Simulation summary

AlB2N2P (#156), carbon dopant on a phosphorus site (3-fold site), 25% C doping by r2SCAN+rVV10 → lattice constant a 2.651 Å, lattice constant c 19.67 Å, mean distance from the doped site to its 3 nearest neighbours 1.532 Å, change in volume per atom -3.814 %
Ni2PdSi4 (#166), (10-11) surface, slab thickness = 12.6 Å by hybrid DFT (HSE06) → density of states within about 0.2 eV of the Fermi level 0.300 states/eV per atom
IrCo2Cu2Al5 (C2/m), Ga substituting for Al (next to 3 Al, 3 Co, 3 Cu and 2 Ir), 1 in 15 by DFT (LDA) (remark: doubtful: it includes the strain energy of another functional's geometry) → substitution energy 0.51 eV
WRh2O6 (#136), (001) surface, slab thickness = 18.0 Å by DFT (PBEsol) → density of states within about 0.2 eV of the Fermi level 0.435 states/eV per atom
Al2IrRu3Ta2 (#99), (110) surface, slab thickness = 6.5 Å by hybrid DFT (HSE06) (remark: doubtful: it includes the strain energy of another functional's geometry) → surface energy 2.40 J/m²
half-Heusler MgCuSb (F-43m), (110) surface, 4.4 Å film by DFT (PBEsol) → density of states within about 0.2 eV of the Fermi level 0.161 states/eV per atom
GdH2O2Cl (#11) by DD-r2SCANH → calculated widest gap near the Fermi level 7.236 eV, calculated gap between filled and empty levels 7.236 eV, largest spin moment on one atom 6.970 μB
CdPb2O2BrCl (#2) by hybrid DFT (HSE06) → calculated band gap 3.21 eV
CuMg4O5 (#139) by DFT (PBEsol) → magnetic moment 0.08 μB per atom
Y2O (Fddd) by DFT (r2SCAN) → volume 20.2 Å³ per atom
A15 IrMo3, hafnium dopant on a molybdenum site, 4.17% Hf doping by hybrid DFT (HSE06) (remark: doubtful) → density of states within about 0.4 eV of the Fermi level 0.813 states/eV per atom
Ge11Si (R3), neutral Ge vacancy (site 3 of 7), 48-atom cell by DFT (r2SCAN) → mean outward shift of the defect site's first shell of neighbours -0.316 Å, largest shift of a host atom 0.347 Å
L12 MnPd3 (Pm-3m), (111) surface, 8.9 Å film by hybrid DFT (HSE06) (remark: doubtful) → work function 4.71 eV
VFrTe2 (#15), (001) surface, slab thickness = 11.3 Å by DFT (r2SCAN) → density of states within about 0.2 eV of the Fermi level 0.336 states/eV per atom, spin polarisation near the Fermi level 100 %, largest spin moment on one atom 2.214 μB
Cd2ZnTe3 (#36) by DFT (r2SCAN) → formation energy -0.56 eV per atom
Ga3AlSe2S2 (P3m1), neutral Ga-on-Al antisite, 32-atom cell, from the pure elements by r2SCAN+D3(BJ) → formation energy 0.45 eV